Simulation summary

## amorphous 1:1:2 indium-gallium-zinc oxide, Zn atom (neighbours O at 1.87, 1.90 and 2.05 Å; nearest metal In at 2.78 Å; 2.41 Å from the defect) at an O vacancy holding one H (charge 0; as H on metal; the missing O was bonded to 1 In, 1 Ga and 2 Zn; nearest metals In at 1.6 Å, Zn at 2.3 Å, Zn at 2.4 Å, Ga at 2.4 Å and Ga at 3.5 Å)
HSE06 on r²SCAN geometries results
remark: a learned potential made the glass; this form is never the stable one in HSE06
l = 0 component of the spin population in the atom's PAW augmentation sphere: 0.022 electrons
α minus β p-electron population in the atom's PAW sphere: 0.037 electrons
d-projected spin population within the atomic PAW sphere: 0.018 electrons

## gaseous Nb(SiH3)Cl4, name: tetrachloro(silyl)niobium
binary-encounter-Bethe (BEB) theory on G0W0 levels//ωB97X-D3(BJ) results
remark: not checked against measurements
electron-impact TICS at 70 eV: 22.9 Å²
electron-impact TICS at 100 eV: 21.8 Å²
electron-impact TICS at 200 eV: 16.6 Å²
electron-impact TICS at 500 eV: 9.47 Å²
electron-impact TICS at 1000 eV: 5.66 Å²

## InGaZnO4 (amorphous, quench rate = 3 K/ps), Ga atom (bonded to 4 O and 1 H; to 4 O without the defect; 1.95 Å from the defect) at an O vacancy with one H 2.9 Å away (charge -1; as H on metal; the missing O was bonded to 3 In; the metals nearest to the vacant site are In at 1.9 Å, In at 1.9 Å, In at 2.0 Å, Zn at 2.9 Å and Ga at 3.5 Å)
r2SCAN results
remark: such values missed their lab check; a learned potential made the glass; metals trap two of the electrons, and in HSE06 such forms are almost never as stable as charge +1; includes a lasting rearrangement of the glass
⁷¹Ga quadrupole coupling constant (C_Q): 6.0 MHz
EFG tensor asymmetry: 0.39

## rhombohedral Bi (R-3m), mode I cleavage on (11-20), A7 crystal structure, cut where the interlayer distance is 2.27 Å
r²SCAN+rVV10 on r²SCAN geometries results
remark: not checked against measurements
unrelaxed work of separation (both surfaces combined): 1.571 J/m²
rigid-block cohesive strength estimated at the separation of maximum traction in r2SCAN: 8.59 GPa

## amorphous In-Ga-Zn oxide (In:Ga:Zn = 5:1:6), O atom (bonded to 2 In and 1 Zn; 2.85 Å from the defect) at interstitial H (charge -1; as H on metal; nearest metals Zn at 1.6 Å, In at 2.0 Å, In at 3.3 Å, In at 3.3 Å and Zn at 3.4 Å)
LAK on r²SCAN geometries results
remark: such values missed their lab check; a learned potential made the glass; usually not the lowest form at this charge; the sign means little, as η is near 1
¹⁷O C_Q: -2.65 MHz

## gas-phase abstraction Mo(PhEt)2 + CH3 → Mo(cyclo[C(CHCH3)CHCHCHCHCH])(PhEt) + CH4, PhEt: ethylbenzene
PW6B95-D3(BJ)//ωB97X-D3(BJ) results
remark: the same calculation in ωB97M-V missed its lab check on transition metals' reaction enthalpies
enthalpy of reaction at 298 K: -82.0 kJ mol⁻¹

## β-Si3N4(0001) at surface densities of 6.0 F nm⁻² and 6.0 NH nm⁻², etch step (*N)2(*NH)SiF + FNO(g) → (*N)2SiF2 + *NH(NO) (FNO breaking the Si-N back bond (to *NH)), A_cell = 1.50 nm²
transition-state theory on rev-vdW-DF2//r²SCAN+rVV10 results
remark: r2SCAN+rVV10 missed its lab check on barriers; a lower path may exist
log10 of the reaction rate per free site in s⁻¹ from the gas phase at 1 Torr and 25 °C: -17.2
log10 of the reaction rate per free site in s⁻¹ from the gas phase at 1 Torr and 250 °C: -9.7
log10 of the reaction rate per free site in s⁻¹ from the gas phase at 1 Torr and 600 °C: -5.6
log10 of the rate constant in s⁻¹ for passage from the adsorbed state through the TS at 25 °C: -11.2
log10 of the rate constant in s⁻¹ for passage from the adsorbed state through the TS at 250 °C: -2.0
log10 of the rate constant in s⁻¹ for passage from the adsorbed state through the TS at 600 °C: 2.8

## cubic C (Fd-3m), In on a lattice site, charge +1, spin 1, about C3v symmetry, nucleus: C with 4 C at 1.50 to 1.57 Å, 1.5 Å from the atom with the most spin, mean of 6 alike
r²SCAN on HSE06 geometries results
site spin magnetisation (Voronoi-cell integration): 0.016 electrons

## Nb diffusion in bulk Ir
PBEsol results
remark: the same calculation in r2SCAN missed its lab check
relative stability of substitutional Nb (energy above the lowest-energy Nb state there): 0.00 eV
substitutional niobium–iridium vacancy pair energy relative to the most stable niobium state there: 1.79 eV

## a Si dangling bond (backed by two O and one Si) near the interface of SiO2 on Si(110), 1.4 Å into the amorphous SiO2 from interface 1, total charge 0, reaction: Si• + NH3 → Si-NH2 + H
RPBE results
remark: one path at one site in one model; the bonds that change differ from those named; the released atom ends up bonded, not free; only one step of a longer route, starting from an intermediate; not checked against measurements
reverse barrier: 0.44 eV

## A-La2O3, complex of Sr on the La site and Hf on the La site, most favourable atomic arrangement for each defect charge
HSE06 results
remark: depends on the cell's size; not checked against measurements
ΔV_rel (q = -2, EF = EV): 8.1 Å³
relaxation volume for q = -2, EF at the CBM: 6.4 Å³

## organosilicate glass (SiCOH) with one methyl group to each Si (modelled as Si22C22O33H66), reaction Si-CH3 + H2S → Si-SH + CH4 of one molecule with one Si-CH3 bond, lowest found in a search over such bonds
r²SCAN on r²SCAN+rVV10 geometries results
remark: barely checked against measurements; the glass is a bond-switching model; probably about 0.2 eV too low, to judge by coupled cluster on molecules
transition-state energy relative to the gas-phase molecule and pristine glass: 2.12 eV

## In2O3 in the amorphous phase, In atom (bonded to 5 O at 2.06 to 2.30 Å), non-defective cell, melt-quench realization 5
r2SCAN results
remark: such values missed their lab check, which had only other elements; a learned potential made the glass
¹¹⁵In quadrupole coupling C_Q (eQV_zz/h): 203 MHz
EFG tensor asymmetry: 0.58

## GaN(10-10) fully covered by NH2 on the top Ga sites and H on the top N sites, one per site, reaction N-H* + Ga(NMe2)3 → N-Ga(NMe2)2* + HNMe2 (first ligand exchange), in-plane supercell area 0.99 nm²
transition-state theory on r²SCAN+rVV10 results
remark: this method missed its lab check on barriers; the products lie above the transition state
common logarithm of the rate constant in s⁻¹ for the adsorbed reactant to cross the barrier at 100 °C: 4.1
common logarithm of the rate constant in s⁻¹ for the adsorbed reactant to cross the barrier at 200 °C: 6.0
common logarithm of the rate constant in s⁻¹ for the adsorbed reactant to cross the barrier at 300 °C: 7.2
common logarithm of the rate constant in s⁻¹ for the adsorbed reactant to cross the barrier at 400 °C: 8.1

## α-cristobalite SiO2(101) slab bearing 4.9 single silanols (≡Si-OH) per square nanometer of surface, band of the Si-O stretch of OH bonded to Si (mixed with the motion of the slab's own bonds; bend of OH bonded to Si; the higher in wavenumber of 2 such; 8 modes per cell) at the reacting site before the step O-MoOCl3* + H → O-MoOCl2* + HCl (earlier: MoOCl4 binds at O-H and loses Cl as HCl), 1.6 nm² per periodic cell
r²SCAN+rVV10 results
remark: not checked against measurements
IIR per cell (E ⊥ surface): 830 km/mol

## zinc-blende ZnS(110), with one H2S for each top Zn, a third of them split into SH and H, C atom (in C2H6S; bonded to 3 H and C) of reacted EtSH (bonded to the surface, from which H2S came loose), coverage 0.82 per nm²
r²SCAN ΔSCF on r²SCAN+rVV10 geometries results
remark: its lab check passed, but had no case like this; the surface is metastable, as it has a lower form; other products may be lower
C 1s binding energy (referenced to the vacuum level of the adsorbate-free surface, calibrated to one measured line): 290.09 eV

## a-InZnO (In:Zn = 1:5), O atom (neighbours Zn at 1.92 Å (which has 4 O), Zn at 1.95 Å (3 O), Zn at 2.04 Å (4 O), Zn at 2.08 Å (4 O); 3.32 Å from the defect) at an O vacancy (charge 0; the missing O was bonded to 1 In and 3 Zn; nearest metals Zn at 1.7 Å, In at 1.8 Å, Zn at 2.1 Å, Zn at 2.2 Å and Zn at 3.2 Å)
r²SCAN with half a core hole results
remark: such values missed their lab check; a learned potential made the glass; includes a lasting rearrangement of the glass
O K-edge XANES onset shift (same atom, with defect minus without): -0.55 eV
O K-edge XAS spectral centroid relative to that of the same atom in the absence of the defect: 0.11 eV

## h-BN (P63/mmc), complex of antisite N on the B sublattice and antisite N on the B sublattice, at the measured lattice, charge -1, spin 1/2, about C1 symmetry, nucleus: B with 3 N at 1.46 to 1.49 Å, 2.5 Å from the atom with the most spin
HSE06 results
remark: a lower, rearranged state exists; in a test radical the isotropic part was over 25% off the all-electron value
isotropic hyperfine parameter a for ¹¹B: 10.5 MHz
dipolar hyperfine coupling T of ¹¹B (A∥ = a_iso + 2T): 1.68 MHz

## the reaction SiClF3* → SiClF2* + F* on Si-terminated ZrSi2(021) (axes c < a < b)
harmonic transition-state theory on rev-vdW-DF2 results
remark: this method missed its lab check on barriers; the saddle is mainly another motion than the bond's breaking
decadic logarithm of the forward rate coefficient in s⁻¹ at 200 °C: 8.4
decadic logarithm of the forward rate coefficient in s⁻¹ at 300 °C: 9.0
decadic logarithm of the forward rate coefficient in s⁻¹ at 400 °C: 9.4
log10 kb (s⁻¹ per site, unit coverages) at 300 °C: 1.6
log10 of the reactive uptake coefficient per gas-surface collision at T = 300 °C: -4.9

## SiO2 on strained Si0.75Ge0.25(001), lattice-matched in-plane to Si, Si dangling bond (backed by two Si and one Ge, a model of the Pb1 centre) with added Br near the interface, distance from interface 1 into the Si0.75Ge0.25: 1.0 Å
HISS results
remark: one site in one model; the site was built around H, so may be tight; a lower structure may be missing; its depth differs with its charge; not checked against measurements
binding energy of Br relative to a free Br atom (positive if bound), charge state 0 before and after binding: 2.23 eV
binding energy relative to an isolated Br atom (positive if bound) with the Fermi level at the valence band maximum of Si0.75Ge0.25: 2.23 eV
energy gain on capture of a neutral Br atom from vacuum (Fermi level at the centre of the Si0.75Ge0.25 gap, positive if exothermic): 2.23 eV
Br removal energy referenced to the free atom at EF = Ev + Eg of Si0.75Ge0.25 (positive if bound): 2.16 eV

## sapphire (Al2O3), Mn on the Al site, charge -1, spin 5/2, about C3 symmetry, nucleus: O with 3 Al at 1.80 to 1.92 Å and 1 Mn at 1.99 Å, 1.99 Å from the atom with the most spin, mean of 3 alike
HSE06 results
oxygen-17 hyperfine interaction tensor eigenvalue closest to zero: -5.19 MHz
intermediate-magnitude principal value of the ¹⁷O hyperfine tensor: -5.42 MHz
¹⁷O A-tensor eigenvalue of largest magnitude: -8.98 MHz
A_iso^core(¹⁷O): 1.15 MHz

## 4H-CSi, complex of interstitial F and antisite Si on the C sublattice, C_h site, net magnetic moment 0 μB at q = +1 and 1 μB at q = 0, not the lowest-energy form but a metastable one at q = +1
DD-r²SCAN results
remark: one charge is never the lowest (negative U); the carrier changes its orbital on the way; one vibration describes it poorly; such barriers missed their lab check, and real ones can be far lower
classical h⁺ capture barrier (CCD curve crossing, q_initial = 0): 0.31 eV

## Si-C bond-breaking step in the aqueous etch of Si(OH)2F-CH3 (low-k organosilicate glass cluster model) by two HF, microsolvated with 3 more H2O, 1 mol/L etchant, pre-formed etchant complex, another alternative beyond the first, associative
PBE0-D3(BJ)/SMD//B3LYP-D4 results
remark: this method missed its lab check
effective activation Gibbs energy at 25 °C (maximum rise above the lowest preceding minimum, reactants included): 154.5 kJ mol⁻¹

## one B atom on free-standing monolayer 1H-WS2 with two S vacancies, one in each face and as close as they can be
RPBE-D3(0) on r²SCAN+rVV10 geometries results
remark: r2SCAN+rVV10 missed the one such barrier measured; bonds of the sheet break open; only between two bound sites, not for getting free; leaving the opening costs more; partly strain, at r2SCAN+rVV10's lattice constant
penetration barrier through the sheet from the landing site: 0.82 eV